Computed values

HISS gives Co₈W₃Nb in P4̄m2 (remark: doubtful: it includes the strain energy of another functional's geometry) an alloy formation enthalpy from the Fd3̄m parent compounds NbCo₂ and WCo₂ of -156.5 meV per atom.
r²SCAN+rVV10 gives Co₁₆WNb₇ in P4̄3m (remark: doubtful: it includes the strain energy of another functional's geometry) an alloy formation enthalpy from the Fd3̄m parent compounds NbCo₂ and WCo₂ of 16.59 meV per atom.
HISS gives NbWCo4 in F-43m (remark: doubtful: it includes the strain energy of another functional's geometry) an alloy formation enthalpy from the Fd3̄m parent compounds NbCo₂ and WCo₂ of -293.2 meV per atom.